Calculated properties

Crystal & Space group & Method & Result \\
\hline
CrO(AsO4) & P21/c & r²SCAN+U+rVV10 & energy above the ground-state hull 55 meV per atom; density ρ 4.41 g cm⁻³ \\
InFrO$_{2}$ & I$\bar{4}$2d, No. 122 & r²SCAN shifted to the HSE06 gap & optical absorption edge at 1 μm⁻¹ (direct transitions only) 3.15 eV; calculated energy difference ΔE (absorption onset minus band gap) 0.05 eV; optical absorption edge at 10 μm⁻¹ (direct transitions only) 3.86 eV; direct absorption coefficient at 589 nm 0.00 per μm; limiting efficiency of a 0.5-micrometre-thick solar cell based on the direct absorption spectrum 3.1 % \\